According to HSE06, LiHSe (Cc) (+0.8% [001] uniaxial strain) has a wavenumber of the lowest-lying optical phonon at the Brillouin zone centre (negative if imaginary) of 79.02 cm^-1.
At the r2SCAN level, PbSnTeSe (P2₁/m) (under +3.6% shear between [100] and [010]) shows an E_strain of 3.664 meV per atom and a shearing stress (τ) of 1.039 GPa.
According to HSE06+D3, HRhS₂ (Pmn2₁) (biaxial ε∥ = +1%, (010) plane) has an atomic volume of 15.9 A^3/atom.
According to vdW-DF-cx, CdHg2Zn2Se5 (I-4m2) (-1% biaxial strain in the (001) plane) has a calculated smallest valence-to-conduction band gap at the same k-point of 0.166 eV.
At the PET-OMAD-S (machine-learned potential) level, Y3Ag2 (Cmmm) shows a formation energy per atom of -0.21 eV atom⁻¹.
According to r2SCAN, Mg₂RuAl (P6₃/mmc) has an atomic volume of 17.5 A^3/atom.
At the HSE06 level, MgAg₂GeS₄ (P-42m) shows a calculated band gap of 1.70 eV.
At the r2SCAN level, Re₂CoZn (P4mm) shows an atomic volume of 13.6 A^3/atom.